Calculated properties

When cubic perovskite barium titanate is calculated with GGA-PBE, the mass density is 5.902 g/cm3, the mean NN distance is 2.184 Å, the a-axis lattice constant is 4.033 Å and the mean distance d_avg of the 6 nearest atoms from the Ti site is 2.017 Å. When BaTiO3 (Pm-3m) is measured, the density is 6.02 g/cm³ (cubic) and a = 4.009 Å (cubic perovskite, above the Curie point).
We ran GGA-PBEsol on PtCoGeSi (Pmn21) and found that its mass density is 10.66 g/cm3, its mean NN distance is 2.373 Å, its a-axis lattice constant is 3.467 Å, its unit cell dimension b is 5.354 Å, its c-axis lattice parameter is 5.952 Å and its mean distance d_avg of the 10 nearest atoms from the Co site is 2.594 Å.
When AgIn3 (P63/mmc) is calculated with GGA-PBEsol, the mass density is 7.170 g/cm3, the mean NN distance is 2.859 Å, the a-axis lattice constant is 8.959 Å, the c-axis lattice parameter is 3.014 Å and the mean distance d_avg of the 8 nearest atoms from the Ag site is 2.898 Å.
We ran GGA-PBE on Ba2AlTaO6 (barium aluminum tantalate) (P4/mmm) and found that its mass density is 7.234 g/cm3, its mean NN distance is 2.153 Å, its a-axis lattice constant is 4.041 Å, its c-axis lattice parameter is 8.134 Å and its mean distance d_avg of the 6 nearest atoms from the Al site is 2.039 Å.
When SbFeSe3 (R3c) is calculated with GGA-PBEsol, the mass density is 6.227 g/cm3, the mean NN distance is 2.482 Å, the a-axis lattice constant is 6.733 Å, the c-axis lattice parameter is 16.89 Å and the mean distance d_avg of the 3 nearest atoms from the Se site is 2.592 Å.
We ran r²SCAN on Cs2SnI6 (cesium tin(IV) iodide) (Fm-3m) (ε_[001] = +1%, uniaxial) and found that its mass density is 4.570 g/cm3, its mean NN distance is 3.172 Å, its minimum distance from I to its nearest neighbors is 2.883 Å, its longest I–X distance (X = first-shell neighbor) is 2.891 Å and its mean ε_trans is -0.305 %.
We ran GGA-PBE on Pb2SnTiO6 (Pmm2) and found that its mass density is 7.553 g/cm3, its mean NN distance is 2.042 Å, its a-axis lattice constant is 3.875 Å, its unit cell dimension b is 7.747 Å, its c-axis lattice parameter is 4.958 Å and its mean distance d_avg of the 5 nearest atoms from the Sn site is 2.048 Å.
When Bi2PbHfO6 (Pmm2) is calculated with GGA-PBEsol, the mass density is 8.825 g/cm3, the mean NN distance is 2.126 Å, the a-axis lattice constant is 3.726 Å, the unit cell dimension b is 7.777 Å, the c-axis lattice parameter is 5.842 Å and the mean distance d_avg of the 5 nearest atoms from the Hf site is 2.019 Å.
When Ni3Sn-type Ti3In is calculated with GGA-PBEsol, the mass density is 6.158 g/cm3, the mean NN distance is 2.891 Å, the a-axis lattice constant is 5.832 Å, the c-axis lattice parameter is 4.731 Å and the mean distance d_avg of the 12 nearest atoms from the In site is 2.915 Å. Measurements on it find a = 5.92 Å (D0_19 (Ni3Sn type), 298 K, X-ray diffraction).
We ran GGA-PBEsol on ordered Hf0.5Zr0.5S2 (P-4m2) and found that its mass density is 5.544 g/cm3, its mean NN distance is 2.524 Å, its a-axis lattice constant is 4.348 Å, its c-axis lattice parameter is 6.303 Å and its mean distance d_avg of the 4 nearest atoms from the Zr site is 2.530 Å.
We ran GGA-PBEsol on NiPd (R-3m) and found that its mass density is 10.79 g/cm3, its mean NN distance is 2.587 Å, its a-axis lattice constant is 2.653 Å, its c-axis lattice parameter is 12.51 Å and its mean distance d_avg of the 12 nearest atoms from the Pd site is 2.620 Å.
When ordered CdS0.75Se0.25 (R-3m) is calculated with GGA-PBEsol, the mass density is 6.391 g/cm3, the mean NN distance is 2.717 Å, the a-axis lattice constant is 3.854 Å, the c-axis lattice parameter is 37.86 Å and the mean distance d_avg of the 6 nearest atoms from the Cd site is 2.728 Å.
We ran DFT-LDA on InAuO (Cmme) and found that its mass density is 9.612 g/cm3, its mean NN distance is 2.100 Å, its a-axis lattice constant is 6.101 Å, its unit cell dimension b is 8.448 Å, its c-axis lattice parameter is 4.395 Å and its mean distance d_avg of the 2 nearest atoms from the Au site is 2.002 Å.
We ran r2SCAN+D3(BJ) on ordered InSe0.25S0.75 (P-3m1) (P-3m1 site ordering, fraction of unlike pairs = 17%) and found that its mass density is 4.835 g/cm3, its mean NN distance is 2.552 Å, its a-axis lattice constant is 3.908 Å and its c-axis lattice parameter is 32.95 Å.
We ran GGA-PBE on TiWO5 (Pmn21) and found that its mass density is 5.459 g/cm3, its mean NN distance is 1.817 Å, its a-axis lattice constant is 3.813 Å, its unit cell dimension b is 3.918 Å, its c-axis lattice parameter is 12.69 Å and its mean distance d_avg of the 5 nearest atoms from the Ti site is 1.982 Å.
We ran DFT-LDA on Cu2PN2Br (P-6m2) and found that its mass density is 6.535 g/cm3, its mean NN distance is 2.116 Å, its a-axis lattice constant is 2.788 Å, its c-axis lattice parameter is 10.04 Å and its mean distance d_avg of the 6 nearest atoms from the P site is 1.989 Å.
When GeScGaS4 (I-4m2) is calculated with GGA-PBE, the mass density is 3.746 g/cm3, the mean NN distance is 2.527 Å, the a-axis lattice constant is 5.211 Å, the c-axis lattice parameter is 10.30 Å and the mean distance d_avg of the 6 nearest atoms from the Sc site is 2.588 Å.
When Cr6ZnGeC2 (P4/mmm) is calculated with DFT-LDA, the mass density is 7.327 g/cm3, the mean NN distance is 2.036 Å, the a-axis lattice constant is 3.772 Å, the c-axis lattice parameter is 7.551 Å and the mean distance d_avg of the 2 nearest atoms from the Cr site is 1.887 Å.
We ran GGA-PBE on InGa2Al2As5 (Imm2) and found that its mass density is 4.584 g/cm3, its mean NN distance is 2.499 Å, its a-axis lattice constant is 4.120 Å, its unit cell dimension b is 20.59 Å, its c-axis lattice parameter is 5.831 Å and its mean distance d_avg of the 4 nearest atoms from the As site is 2.525 Å.
We ran GGA-PBE on K3CrF7 (P4/mbm) (AFM, alternating (100) planes) and found that its mass density is 2.758 g/cm3 and its mean NN distance is 2.172 Å.
When ZrTeS5 (Amm2) is calculated with GGA-PBEsol, the mass density is 3.079 g/cm3, the mean NN distance is 2.362 Å, the a-axis lattice constant is 4.845 Å, the unit cell dimension b is 5.035 Å, the c-axis lattice parameter is 16.76 Å and the avg. 1NN shell distance (S site) is 2.420 Å.
We ran GGA-PBEsol on MgNbC2 (P4/mmm) and found that its mass density is 5.276 g/cm3, its mean NN distance is 2.215 Å, its a-axis lattice constant is 3.168 Å, its c-axis lattice parameter is 4.430 Å and its mean distance d_avg of the 6 nearest atoms from the Mg site is 2.232 Å.
When TaVCN (R3m) is calculated with GGA-PBEsol, the mass density is 10.92 g/cm3, the mean NN distance is 2.098 Å, the a-axis lattice constant is 3.035 Å, the c-axis lattice parameter is 14.75 Å and the mean distance d_avg of the 6 nearest atoms from the V site is 2.116 Å.
We ran GGA-PBEsol on wurtzite ZnO (P63mc) and found that its mass density is 5.730 g/cm3, its mean NN distance is 1.970 Å, its a-axis lattice constant is 3.231 Å, its c-axis lattice parameter is 5.216 Å and its mean distance d_avg of the 4 nearest atoms from the Zn site is 1.971 Å. Experiment gives it a density of 5.7 g/cm³ (zincite) and a = 3.25 Å (wurtzite, bulk).